| Formula | System | Method | Remark | Result |
|---|---|---|---|---|
| amorphous In-Ga mixed oxide with a molar In-to-Ga ratio of 1:1 | 108 O atoms, melt-quench model no. 7, without defects | r²SCAN | not checked against measurements; a learned potential made the glass | standard deviation of the initial-state O 1s core-level shift across atoms 0.37 eV; most negative initial-state O 1s XPS chemical shift from the mean binding energy -0.90 eV; maximum initial-state O 1s binding-energy shift relative to the mean over these atoms 1.08 eV |
| single He atom inserted into amorphous MoN | in one cell, at the most stable site, with nearby atoms Mo 2.22, N 2.38, N 2.44, N 2.46, N 2.48, Mo 2.56 Å away | r²SCAN | a learned potential made the glass | AIM charge of He -0.05 e; approximate volume change per added He atom 3.3 Å³; max. host atom displacement (N moves most) 0.31 angstrom |